DFT results

According to RPBE//rev-vdW-DF2, the reaction Ir(C2H4)2(Cp)* + O* → Ir(cyclo[CCHCHCHCH])(C2H4)2* + OH* on Ir(111) precovered with 5.0 O per nm² (1.61 nm² cell) (remark: a lower path, on which other bonds change too, may exist; the clean surface was searched harder than the layer; the clean surface's cell may differ in width) has a coverage-induced shift of the transition-state energy from its clean-surface value, both relative to the gas phase of 0.49 eV.

At the rev-vdW-DF2 level, bond cleavage in (CH3)3CNH2* yielding (CH3)3CNH* and H* on the (110) facet of Mo after preadsorption of 2.3 C5H4Et per nm² (1.75 nm² cell) (remark: this method missed its lab check on clean surfaces' barriers; the clean surface's cell may differ in width) shows a coverage-induced shift of the transition-state energy from its clean-surface value, both relative to the gas phase of 0.66 eV.

At the optB88-vdW//rev-vdW-DF2 level, the reaction H2* → 2 H* on Ru(10-15) precovered with 1.8 chd per nm² (1.69 nm² cell, chd: 1,3-cyclohexadiene) (remark: the same calculation in rev-vdW-DF2 missed its lab check on clean surfaces' barriers; the clean surface's cell may differ in width) shows a coverage-induced shift of the transition-state energy from its clean-surface value, both relative to the gas phase of -0.04 eV.

At the RPBE//rev-vdW-DF2 level, the reaction N2H4* → 2 NH2* on Rh(211) precovered with 1.7 (MeCp) per nm² (1.78 nm² cell) (remark: the layer has a lower arrangement that the search missed; the clean surface's cell may differ in width) shows a coverage-induced shift of the transition-state energy from its clean-surface value, both relative to the gas phase of 0.51 eV.